Simulation summary

At the HSE06 level, CuLiZn2 (Immm, #71) shows a polycrystalline transverse sound velocity of 2.595 km/s and a Debye temperature derived from elastic moduli of 362.0 K.